At the HSE06 hybrid DFT level, an O vacancy with added 2 F near the interface of amorphous Al2O3 on amorphous InGaZnO4 (0.2 Å into the amorphous InGaZnO4 from interface 1) (remark: one site in one model; a lower structure may be missing; not checked against measurements) shows an interstitial-F binding energy (positive if bound) relative to 2 separate F_i 6.3 Å into amorphous InGaZnO4, Fermi energy at the a-InGaZnO4 VBM of 4.31 eV and a BE (positive if bound) vs. 2 separate interstitial F 6.3 Å into a-InGaZnO4, EF at the a-InGaZnO4 gap centre of 1.68 eV.
At the rev-vdW-DF2 level, a bilayer of ZrSSe (S-Zr-Se from the bottom) on ZrSe2 in AbC BcA stacking (sites lettered from the bottom, anions in capitals, strained to a common lattice) (remark: not checked against measurements) shows a change in electrostatic potential from the bottom vacuum to the top vacuum of -98.7 mV, an interlayer shear mode of rigid layers of 9.9 cm-1 and a layer-breathing mode (LBM) frequency for rigid layers of 32.3 cm-1.
At the r²SCAN ΔSCF on r²SCAN+rVV10 geometries level, a C atom (bonded to H and 2 C, and to 3 Ru of the surface) of intact adsorbed HfCp2Me2 on clean Ru(0001) surface (coverage 0.99 per nm²) (remark: not checked against measurements; partly dissociated, with a bond stretched by over 18%) shows a core-level C 1s binding-energy shift (relative to C bonded to H, 2 C and Hf in gaseous HfCp2Me2, after adding the adsorbate-free surface's work function) of -0.21 eV, an initial-state part of the C 1s shift (relative to C bonded to H, 2 C and Hf in gaseous HfCp2Me2, after adding the adsorbate-free surface's work function) of 2.47 eV and a final-state (screening) part of the C 1s shift (relative to C bonded to H, 2 C and Hf in gaseous HfCp2Me2, after adding the adsorbate-free surface's work function) of -2.68 eV.
At the DD-r²SCAN + one-dimensional multiphonon theory with HSE06 coupling level, Pd at the Ti position in rutile (O2Ti) (net spin 1 μB at charge -1 and 2 μB at charge -2) (remark: depends on the cell's size; the host also self-traps holes; from an extrapolated curve; other routes probably dominate; such values missed their lab check badly, and real capture can be far faster) shows a direct multiphonon hole capture cross-section at 300 K, charge state -2 of 1.2e-22 cm².